When bis(ethylcyclopentadienyl)ruthenium adsorbed on a full inhibitor layer of pivalic acid (bound by tBuCOOH → C5H9O2* + ½ H2; 3.4 per nm²), less one molecule per cell, on clean copper (111) surface (1.48 nm² supercell) is calculated with r2SCAN+rVV10 (remark: the inhibitors move aside, over an unknown barrier), the minimum C(molecule)–Cu(surface) distance is 2.71 angstrom, the z(Ru, precursor) − z(top heavy atom, undisturbed layer) is -0.1 angstrom and the q_Bader of the adsorbed molecule is 0.03 e.